Q: What does DFT-PBE give for TaHfN₂ [No. 174]?
A: The heat of formation is -1.32 eV/atom.